Computed values

We ran r2SCAN on hexagonal BABF in P6₃/m, hexagonal and found that its vibrational free energy at 50 K is 84 meV/atom, its vibrational free energy at 100 K is 82 meV/atom, its vibrational free energy at 200 K is 73 meV/atom, its vibrational free energy at 298 K is 56 meV/atom, its vibrational free energy at 600 K is -27 meV/atom and its vibrational free energy at 1000 K is -189 meV/atom.
We ran r2SCAN+rVV10 on orthorhombic ordered CaTe₀.₈Se₀.₂ in Immm, orthorhombic and found that its vibrational free energy at 50 K is 24 meV/atom, its vibrational free energy at 100 K is 18 meV/atom, its vibrational free energy at 200 K is -6 meV/atom, its vibrational free energy at 298 K is -41 meV/atom, its vibrational free energy at 600 K is -193 meV/atom and its vibrational free energy at 1000 K is -454 meV/atom.
When triclinic iron(II) hydrazinium sulfate in P-1, triclinic is calculated with r2SCAN+U+rVV10, the vibrational free energy at 50 K is 196 meV/atom, the vibrational free energy at 100 K is 195 meV/atom, the vibrational free energy at 200 K is 189 meV/atom, the vibrational free energy at 298 K is 179 meV/atom, the vibrational free energy at 600 K is 126 meV/atom and the vibrational free energy at 1000 K is 16 meV/atom.
When hexagonal nickel germanide in P6₃/mmc, hexagonal is calculated with r2SCAN, the vibrational free energy at 50 K is 33 meV/atom, the vibrational free energy at 100 K is 29 meV/atom, the vibrational free energy at 200 K is 12 meV/atom, the vibrational free energy at 298 K is -16 meV/atom, the vibrational free energy at 600 K is -145 meV/atom and the vibrational free energy at 1000 K is -375 meV/atom.
We ran r2SCAN+U on trigonal ZnMnIrO₆ in P-31c, trigonal and found that its vibrational free energy at 50 K is 73 meV/atom, its vibrational free energy at 100 K is 72 meV/atom, its vibrational free energy at 200 K is 64 meV/atom, its vibrational free energy at 298 K is 50 meV/atom, its vibrational free energy at 600 K is -29 meV/atom and its vibrational free energy at 1000 K is -187 meV/atom.
We ran r2SCAN on monoclinic MnSc₂S₄ in C2/m, monoclinic and found that its vibrational free energy at 50 K is 40 meV/atom, its vibrational free energy at 100 K is 38 meV/atom, its vibrational free energy at 200 K is 24 meV/atom, its vibrational free energy at 298 K is 1 meV/atom, its vibrational free energy at 600 K is -113 meV/atom and its vibrational free energy at 1000 K is -322 meV/atom.
We ran r2SCAN on V4Fe2Si5 in Ibam and found that its vibrational free energy at 50 K is 52 meV/atom, its vibrational free energy at 100 K is 51 meV/atom, its vibrational free energy at 200 K is 42 meV/atom, its vibrational free energy at 298 K is 24 meV/atom, its vibrational free energy at 600 K is -69 meV/atom and its vibrational free energy at 1000 K is -251 meV/atom.
When monoclinic CuZnF₄ in C2/c, monoclinic is calculated with r2SCAN, the vibrational free energy at 50 K is 49 meV/atom, the vibrational free energy at 100 K is 47 meV/atom, the vibrational free energy at 200 K is 34 meV/atom, the vibrational free energy at 298 K is 12 meV/atom, the vibrational free energy at 600 K is -93 meV/atom and the vibrational free energy at 1000 K is -291 meV/atom.
We ran r2SCAN on BiInGa2S6 in C2/c and found that its vibrational free energy at 50 K is 35 meV/atom, its vibrational free energy at 100 K is 31 meV/atom, its vibrational free energy at 200 K is 11 meV/atom, its vibrational free energy at 298 K is -18 meV/atom, its vibrational free energy at 600 K is -150 meV/atom and its vibrational free energy at 1000 K is -385 meV/atom.